PET-MAD-S 1.6 (machine-learned potential) run on Mg2Sc2Ag3 (space group R-3m) finished: mean atomic volume = 21 Å3/atom
OFR2 run on Pd4Se (space group P-42_1c, no. 114) finished: mean atomic volume = 16 Å3/atom